crystal & symmetry & method & DD-r2SCANH minimum direct gap minus fundamental gap [eV] \\
\hline
LiSbO$_3$ (lithium metaantimonate) & C2/m & DD-r2SCANH with spin-orbit coupling & 0.11 \\
CsAu$_3$S$_2$ & P-3m1 & DD-r2SCANH with spin-orbit coupling & 0.00 \\
CsBOS & R3m & DD-r2SCANH with spin-orbit coupling & 0.27 \\
K$_2$Al$_2$As$_2$O$_7$ & R-3m & DD-r2SCANH with spin-orbit coupling & 0.06 \\
Cs2HfI6 & P-3m1 & DD-r2SCANH with spin-orbit coupling & 0.03 \\
TlY(CO$_3$)$_2$ & R-3 & DD-r2SCANH with spin-orbit coupling & 0.14 \\
Cd$_2$Ge$_3$O$_8$ & C2/m & DD-r2SCANH with spin-orbit coupling & 0.09 \\
CsNbMoO$_6$ & Imma & DD-r2SCANH with spin-orbit coupling & 0.15 \\
CaSiO$_3$ (monocalcium silicate) & I4/mcm & DD-r2SCANH & 0.00 \\
CsSiPTe & C2 & DD-r2SCANH with spin-orbit coupling & 0.00 \\
RbHg(CO3)F & P-6m2 & DD-r2SCANH with spin-orbit coupling & 0.29 \\
InAlTe$_3$ & Cc & DD-r2SCANH with spin-orbit coupling & 0.12 \\